tetragonal HfTi2GaB (P4/mmm) / PET-OMat-S (machine-learned potential) / lowest zone-centre optic mode frequency (negative when imaginary) 110.2 cm⁻¹
rhombohedral CsScSeTe (R3m) / MS-B86bl / average electron effective mass 0.63 m₀
Mg2CdO3 (P-3m1) / r2SCAN meta-GGA / lattice parameter along the a axis 3.078 Å / cell parameter along the c axis 7.711 Å / ρ 5.486 g/cc / mean nearest-neighbour distance 2.156 Å / shortest Mg–neighbor distance in the first coordination shell 2.114 Å / maximum distance from Mg to its first-shell neighbors 2.143 Å
CsCl-type RhAl, +2% uniaxial strain along [110] / AM05 (remark: without LO-TO splitting) / maximum zone-center phonon frequency (no LO-TO splitting) 309 cm⁻¹